Q: What does RPBE//r2SCAN+rVV10 give for the reaction In* + 3 F* + 2 Zn(C2H5)2(g) → In vacancy + InF(C2H5)2(g) + 2 ZnF(C2H5)(g) at a top In atom (originally bonded to 6 F) on InF<sub>3</sub>(01-12) surface (periodic surface cell, 1.17 nm² in area) (remark: r2SCAN+rVV10 missed its lab check on which materials etch)?
A: The overall reaction energy per atom removed is 2.25 eV.

Task: estimate the HSE06-D3(BJ)//r2SCAN+rVV10 result for the etch reaction MgF2(s) + 2 HNMe2(g) → Mg(NMe2)2(g) + 2 HF(g) of MgF<sub>2</sub> in its bulk form (P42/mnm) (remark: only r2SCAN+rVV10 has a lab check's verdict).
Answer: overall reaction energy per atom removed 7.01 eV

Q: What does HSE06-D3(BJ)//r2SCAN+rVV10 give for the reaction Sc* + 3 F* + 3 Al(CH3)3(g) → Sc vacancy + Sc(CH3)3(g) + 3 AlF(CH3)2(g) at a top Sc atom (originally bonded to 5 F) on ScF3(100) at its fivefold site (1.62 nm² cell) (remark: r2SCAN+rVV10 missed its lab check on which materials etch; the vacancy's form may be peculiar to r2SCAN+rVV10)?
A: The overall reaction energy per atom removed is 7.50 eV.

Task: estimate the HSE06-D3(BJ)//r2SCAN+rVV10 result for the etch reaction LiF(s) + CH3CN(g) → LiF(CH3CN)(g) of LiF in its bulk form (Fm-3m) (remark: only r2SCAN+rVV10 has a lab check's verdict).
Answer: overall reaction energy per atom removed 2.25 eV

Q: What does ωB97M-V//r2SCAN+rVV10 give for the reaction Ga* + 3 F* + PMe3(g) → Ga vacancy + GaF3(PMe3)(g) at a top Ga atom (originally bonded to 5 F) on GaF3(01-12) at its fivefold site (2.01 nm² cell) (remark: not checked against measurements)?
A: The overall reaction energy per atom removed is 2.85 eV.

Task: estimate the r2SCAN+rVV10 result for the reaction Hf* + 4 F* + 3 HCl(g) → Hf vacancy + HfFCl3(g) + 3 HF(g) at a top Hf atom (originally bonded to 6 F) on HfF<sub>4</sub>(100) surface (periodic surface cell, 1.52 nm² in area) (remark: this method missed its lab check on which materials etch).
Answer: overall reaction energy per atom removed 4.21 eV

Task: estimate the r2SCAN+rVV10 result for the reaction Zr* + 4 F* + SiI4(g) → Zr vacancy + ZrF3I(g) + SiFI3(g) at a top Zr atom (originally bonded to 6 F) on β-ZrF<sub>4</sub>(-111) slab (periodic surface cell, 1.80 nm² in area) (remark: this method missed its lab check on which materials etch).
Answer: overall reaction energy per atom removed 2.48 eV

Task: estimate the r2SCAN+rVV10 result for the reaction Al* + 3 F* + 2 SiBr4(g) → Al vacancy + AlFBr2(g) + 2 SiFBr3(g) at a top Al atom (originally bonded to 4 F and 2 O) on amorphous AlOF (a-AlOF) (rebuilt surface, 1.39 nm² simulation cell) (remark: this method missed its lab check on which materials etch; one site of one small amorphous model).
Answer: overall reaction energy per atom removed 4.93 eV

Q: What does ωB97M-V//r2SCAN+rVV10 give for the etch reaction ZnF2(s) + TMEDA(g) → ZnF2(TMEDA)(g) (TMEDA = tetramethylethylenediamine) of bulk ZnF2 (P42/mnm) (remark: only r2SCAN+rVV10 has a lab check's verdict)?
A: The overall reaction energy per atom removed is 0.85 eV.

Task: estimate the HSE06-D3(BJ)//r2SCAN+rVV10 result for the reaction Ga* + 3 HCOOH(g) → Ga vacancy holding 3 H + Ga(HCOO)3(g) at a top Ga atom (originally bonded to 3 O) on unmodified β-Ga<sub>2</sub>O<sub>3</sub>(010) surface (periodic surface cell, 1.37 nm² in area) (remark: r2SCAN+rVV10 missed its lab check on which materials etch; the surface is metastable, as it has a lower form).
Answer: overall reaction energy per atom removed -3.23 eV

Task: estimate the rev-vdW-DF2//r2SCAN+rVV10 result for the reaction Ti* + 4 F* + SiCl4(g) → Ti vacancy + TiF3Cl(g) + SiFCl3(g) at a top Ti atom (originally bonded to 4 O and 2 F) on fluorinated anatase TiO2(101), with 10.3 F per nm² (1.16 nm² cell) (remark: r2SCAN+rVV10 missed its lab check on which materials etch).
Answer: overall reaction energy per atom removed 2.62 eV

Q: What does HSE06-D3(BJ)//r2SCAN+rVV10 give for the reaction La* + 3 F* + 2 CH4(g) → La vacancy + LaF(CH3)2(g) + 2 HF(g) at a top La atom (originally bonded to 9 F) on LaF<sub>3</sub>(0001) surface (periodic surface cell, 1.33 nm² in area) (remark: r2SCAN+rVV10 missed its lab check on which materials etch)?
A: The overall reaction energy per atom removed is 11.36 eV.